First-principles data

Task: estimate the BLYP result for Ba2La2NaAgS6 [#38] (remark: doubtful: it includes the strain energy of another functional's geometry).
Answer: formation energy per atom -1.91 eV atom⁻¹

Task: estimate the r²SCAN result for Hf3Bi2 [#166].
Answer: formation energy per atom -0.14 eV atom⁻¹

Q: What does HSE give for BaYIn2 [#123]?
A: The formation energy per atom is -0.54 eV atom⁻¹.

Task: estimate the OFR2 result for SrCd3O4 [#221].
Answer: formation energy per atom -1.54 eV atom⁻¹

Q: What does r²SCAN+D3(BJ) give for Hf2Au3Zn [P4mm]?
A: The formation energy per atom is -0.40 eV atom⁻¹.

Task: estimate the HSE result for ordered Ga0.6Al0.4N [#119].
Answer: formation energy per atom -0.92 eV atom⁻¹

Q: What does MACE-MPA-0 (machine-learned potential) give for RbAgS [#187]?
A: The formation energy per atom is -0.64 eV atom⁻¹.

Task: estimate the r²SCAN result for InSi5 [#123].
Answer: formation energy per atom 0.59 eV atom⁻¹

Q: What does HSE give for SrAgI3Br3 [P1]?
A: The formation energy per atom is -0.92 eV atom⁻¹.

Q: What does r²SCAN give for HfNiAs [#194]?
A: The formation energy per atom is -0.83 eV atom⁻¹.

Task: estimate the DFT-LDA result for ordered In0.4Al0.6P0.8As0.2 [#44] (remark: doubtful: it includes the strain energy of another functional's geometry).
Answer: formation energy per atom -0.43 eV atom⁻¹

Task: estimate the r²SCAN result for CuY3N2S2 [#115].
Answer: formation energy per atom -1.52 eV atom⁻¹

Q: What does LAK give for AuInGe [F-43m] (remark: doubtful: it includes the strain energy of another functional's geometry)?
A: The formation energy per atom is 0.13 eV atom⁻¹.

Q: What does r²SCAN+rVV10+SOC give for Cs2Li2HfSe4 [#21] (remark: doubtful: it includes the strain energy of another functional's geometry)?
A: The formation energy per atom is -1.54 eV atom⁻¹.

Task: estimate the GGA-PBEsol result for ordered BaAs0.25P2.75 [#1].
Answer: formation energy per atom -0.70 eV atom⁻¹

Task: estimate the WC result for Cu2ZnSnS3Se [P1] (remark: doubtful: it includes the strain energy of another functional's geometry).
Answer: formation energy per atom -0.46 eV atom⁻¹

Q: What does HSE give for GaB3As2PSb [Cm]?
A: The formation energy per atom is 0.07 eV atom⁻¹.

Q: What does RPA@r²SCAN give for lithium hexafluorostannate [#162]?
A: The formation energy per atom is -2.93 eV atom⁻¹.

Q: What does HSE give for ordered Ge0.625Si0.375 [#160]?
A: The formation energy per atom is 0.02 eV atom⁻¹.

Task: estimate the GGA-PBEsol result for CaRh2C2 [#70].
Answer: formation energy per atom 0.03 eV atom⁻¹

Task: estimate the r²SCAN result for Zr2TiRh3 [#123].
Answer: formation energy per atom -0.80 eV atom⁻¹

Q: What does r²SCAN+D4 give for AgAsO3 [#12]?
A: The formation energy per atom is -1.02 eV atom⁻¹.

Task: estimate the DFT-LDA result for TaWMo2S8 [#156].
Answer: formation energy per atom -1.10 eV atom⁻¹

Task: estimate the SevenNet-0 (machine-learned potential) result for CsTlSnCl5Br [#44].
Answer: formation energy per atom -1.33 eV atom⁻¹